ωB97X-D3(BJ) gives gaseous AlH(iPr) (name: hydrido(isopropyl)aluminium) a zero-point vibrational energy of 2.685 eV.
ωB97X-D3(BJ) predicts that gaseous Cu(acac)⁻ (doublet, anion of: (acetylacetonato)copper) has a zero-point vibrational energy of 3.029 eV.
ωB97X-D3(BJ) gives gaseous GaMe2(NEt2)⁺ (doublet, cation of: (diethylamido)dimethylgallium) a zero-point vibrational energy of 5.732 eV.
ωB97X-D3(BJ) predicts that gaseous Hf(SiH3)Cl3 (name: trichloro(silyl)hafnium) has a zero-point vibrational energy of 0.756 eV, a lowest harmonic frequency of 69 cm^-1 and a max. harmonic vib. freq. of 2224 cm^-1.
ωB97X-D3(BJ) gives gaseous PGMEA⁺ (doublet, rearranged, cation of: 1-methoxy-2-propyl acetate) a zero-point vibrational energy of 4.853 eV.
ωB97X-D3(BJ) gives gaseous ZrCl3(NHtBu)⁺ (doublet, cation of: (tert-butylamido)trichlorozirconium) a zero-point vibrational energy of 3.845 eV.
ωB97X-D3(BJ) predicts that gaseous TaCpCl4⁺ (doublet, cation of: tetrachloro(cyclopentadienyl)tantalum) has a zero-point vibrational energy of 2.503 eV.
ωB97X-D3(BJ) predicts that gaseous HfCl2I⁺ (singlet, cation of: dichloroiodohafnium) has a zero-point vibrational energy of 0.087 eV.
ωB97X-D3(BJ) gives gaseous FeI(CO)3⁻ (triplet, anion of: tricarbonyliodoiron) (remark: a ground state's spin is unsure) a zero-point vibrational energy of 0.662 eV, a lowest harmonic frequency of 40 cm^-1 and a max. harmonic vib. freq. of 2093 cm^-1.
ωB97X-D3(BJ) gives gaseous Rh(PF3)3 (name: tris(trifluorophosphine)rhodium) a zero-point vibrational energy of 0.863 eV.
ωB97X-D3(BJ) predicts that gaseous Si(OMe)3(StBu)⁺ (doublet, cation of: (tert-butanethiolato)trimethoxysilane) has a zero-point vibrational energy of 6.923 eV.
ωB97X-D3(BJ) predicts that gaseous CFClBr2⁻ (doublet, anion of: dibromochlorofluoromethane) has a zero-point vibrational energy of 0.221 eV, a lowest harmonic frequency of 52 cm^-1 and a max. harmonic vib. freq. of 1076 cm^-1.